Calculated properties

HSE06 run on tetragonal BaTiO3 (P4mm), molybdenum at an interstitial site (Mo_i) (remark: the perfect host is probably unstable at 0 K; a lower state may be missing; less sure for a partly filled d or f shell; the host's gap is unsure; this method missed its lab check) finished: transition level below conduction band (+1/0) = 0.06 eV
DD-PBE0 run on O-site F dopant in amorphous InGaZnO (In/Ga/Zn = 2/3/1), O site with bonds of 1.91 Å to Ga, 1.95 and 1.98 Å to Zn and 2.20 Å to In before substitution (remark: a learned potential made the glass; not checked against measurements; one site in one model; one of its charges may have a lower form; the ion has left its site, so it's more like an interstitial near a neutral vacancy; a lower form of another sort isn't counted) finished: transition level below conduction band (+1/-1) = -0.09 eV
HSE06 run on a-InGaZnO4:O_i, at a site where it rests at charge 0 as a peroxide ion, with O bonded to Ga at 1.87 Å, Zn at 2.24 Å, and O bonded to Zn at 2.02 Å, Zn at 2.17 Å, In at 2.31 Å (remark: a learned potential made the glass; not checked against measurements, and a related check on crystals missed; a single hole may be bound too weakly; one site in one model; includes a lasting rearrangement of the glass) finished: transition level below conduction band (0/-1) = 0.67 eV, transition level above valence band (0/-1) = 1.98 eV
HSE06 run on N on O's site in amorphous In-Zn oxide (In:Zn = 1:5), mean over 3 sites with 2 In + 2 Zn around the replaced O (remark: a learned potential made the glass; not checked against measurements, and a related check on crystals missed; a single hole may be bound too weakly) finished: transition level below conduction band (+1/0) = 0.43 eV
HSE06 run on vacant O site in amorphous In–W oxide (In:W = 5:1), avg. of 6 O sites, NN = 3 In (remark: a learned potential made the glass; not checked against measurements; the RPA puts such levels lower in energy; single trapped electrons weren't searched, and may be lower in hybrids; leaves out sites that trap nothing; at some sites another trap is over 1 eV lower) finished: transition level below conduction band (+2/0) = 0.37 eV
HISS run on interstitial O in amorphous In-Ga-Zn oxide (In:Ga:Zn = 2:1:1), at a site where it rests at charge 0 as a peroxide ion, with O bonded to Ga at 2.01 Å, In at 2.18 Å, and O bonded to In at 2.20 Å, In at 2.21 Å, In at 2.60 Å (remark: a learned potential made the glass; not checked against measurements, and a related check on crystals missed; one site in one model; includes a lasting rearrangement of the glass) finished: transition level below conduction band (0/-2) = 1.34 eV, transition level above valence band (0/-2) = 2.04 eV
DD-PBE0 run on hydrogen interstitial defect in a-In-Sn-O, In/Sn = 9/1, average over sites (remark: a learned potential made the glass; not checked against measurements) finished: transition level below conduction band (+1/-1, counting only the hydride at -1) = -1.23 eV
HSE06 run on O-site F dopant in amorphous InGaZnO (In/Ga/Zn = 3/1/2), at an O position whose bonds to In were 2.08, 2.16, 2.20 and 2.28 Å long before the defect was created (remark: a learned potential made the glass; not checked against measurements; one site in one model; one of its charges may have a lower form) finished: transition level below conduction band (+1/-1) = -0.71 eV
DD-RSH-CAM run on hafnium zirconium oxide HfZrO4 (Cmmm), titanium at an interstitial site (Ti_i) (remark: a lower state may be missing; less sure for a partly filled d or f shell; this method missed its lab check) finished: transition level below conduction band (+1/-1) = 0.58 eV
dielectric-dependent range-separated hybrid r2SCAN run on freestanding hexagonal BN monolayer with one B atom replaced by Ga and one H atom adsorbed next to it (remark: the conduction band edge is a weakly bound state; such values missed their lab check) finished: transition level below conduction band (+1/0) = 5.52 eV, transition level below conduction band (0/-1) = 3.86 eV
DD-PBE0 run on interstitial H in amorphous In-Hf oxide (In:Hf = 5:1), 155-atom sample no. 3 (remark: a learned potential made the glass; not checked against measurements) finished: transition level below conduction band (+1/-1, between each charge's most stable site, counting only the hydride at -1) = -0.57 eV, transition level below conduction band (+1/-1, between each charge's most stable site) = -0.41 eV
HSE06 (relaxed in HSE06) run on H at an interstitial site in amorphous In-Ga-Sn oxide (In:Ga:Sn = 4:1:1 at. ratio), 155-atom model no. 3 (remark: a learned potential made the glass; not checked against measurements; the RPA puts such levels lower in energy) finished: transition level below conduction band (+1/-1, between each charge's most stable site, counting only the hydride at -1) = -1.31 eV, transition level below conduction band (+1/-1, between each charge's most stable site) = -0.59 eV
HISS run on interstitial H in amorphous In-Ga-Mg oxide (In:Ga:Mg = 1:1:1), mean over sites (remark: a learned potential made the glass; not checked against measurements) finished: transition level below conduction band (+1/-1, counting only the hydride at -1) = -0.19 eV
DD-PBE0 run on oxygen interstitial defect in a-Ga-Zn-O, Ga/Zn = 5/1, where the defect of charge 0 is a peroxide species, each O coordinated to Ga and Zn, the first at 1.98 and 2.02 Å, the second at 1.89 and 2.06 Å, respectively (remark: a learned potential made the glass; not checked against measurements, and a related check on crystals missed; one site in one model; includes a lasting rearrangement of the glass) finished: transition level below conduction band (0/-2) = 2.11 eV, transition level above valence band (0/-2) = 2.60 eV
DD-PBE0 run on O-site N dopant in amorphous InGaZnO (In/Ga/Zn = 2/2/1), on a host O site, original nearest neighbours Ga (1.85 Å), Ga (1.86 Å) and In (2.25 Å) (remark: a learned potential made the glass; not checked against measurements, and a related check on crystals missed; one site in one model; includes a lasting rearrangement of the glass) finished: transition level below conduction band (+1/-1) = 1.00 eV, transition level above valence band (+1/-1) = 2.42 eV
DD-PBE0 run on interstitial H in amorphous In-La oxide (In:La = 5:1), mean over sites (remark: a learned potential made the glass; not checked against measurements) finished: transition level below conduction band (+1/-1, counting only the hydride at -1) = -0.69 eV
HSE06 run on 2H-MoS2 (P63/mmc), Zn on Mo's site finished: transition level below conduction band (-1/-2) = 0.31 eV
HISS run on interstitial O in amorphous Ga-Zn oxide (Ga:Zn = 2:1), at a site where it rests at charge 0 as a peroxide ion, with O bonded to Ga at 1.95 Å, Zn at 2.03 Å, Ga at 2.03 Å, and O bonded to Ga at 1.99 Å, Zn at 2.22 Å (remark: a learned potential made the glass; not checked against measurements, and a related check on crystals missed; a single hole may be bound too weakly; one site in one model; includes a lasting rearrangement of the glass; a lower form of another sort isn't counted) finished: transition level below conduction band (-1/-2) = 3.02 eV, transition level above valence band (-1/-2) = 1.10 eV
HISS run on missing oxygen atom in amorphous In-Ga-Zn oxide with In, Ga and Zn in the atomic ratio 3:2:1, 174-atom model no. 3 (remark: a learned potential made the glass; not checked against measurements) finished: transition level below conduction band (+2/0, between each charge's most stable site) = -0.09 eV
HISS run on F_O in amorphous In-Ga oxide (In:Ga = 1:1), on a host O site, original nearest neighbours Ga (1.90 Å), Ga (1.92 Å) and In (2.24 Å) (remark: a learned potential made the glass; not checked against measurements; one site in one model; one of its charges may have a lower form; may include the glass's own relaxation) finished: transition level below conduction band (+1/-1) = -0.38 eV
HISS run on N on O's site in amorphous In-Ga oxide (In:Ga = 1:5), at an O site originally bonded to Ga at 1.84 Å, Ga at 1.91 Å, Ga at 1.95 Å (remark: a learned potential made the glass; not checked against measurements, and a related check on crystals missed; one site in one model) finished: transition level below conduction band (+1/-1) = 1.60 eV, transition level above valence band (+1/-1) = 2.50 eV
HISS run on single hydrogen atom at an oxygen vacancy site in amorphous Al-Sn-Zn oxide, cation ratio Al:Sn:Zn = 1:2:4, average over sites (remark: a learned potential made the glass; not checked against measurements; some of its traps are shallow in r2SCAN, and may ionise in a larger cell; at some sites another trap is over 1 eV lower) finished: transition level below conduction band (+1/-1) = -0.12 eV, transition level below conduction band (+1/-1, after any downhill hop at each charge) = -0.13 eV
r²SCAN run on H at an interstitial site in amorphous In-Sn-Zn oxide (In:Sn:Zn = 1:1:1 at. ratio), 150-atom model no. 6 (remark: a learned potential made the glass; not checked against measurements; the RPA puts such levels lower in energy) finished: transition level below conduction band (+1/-1, between each charge's most stable site, counting only the hydride at -1) = -1.44 eV
HSE06 run on monoclinic tungsten oxide WO3 (P21/c), fluorine at the oxygen position (F_O), site 4e (2 × W, mean bond length 1.91 Å) (remark: a less sure level; the host's gap is unsure; this method missed its lab check) finished: transition level below conduction band (+1/0) = 0.25 eV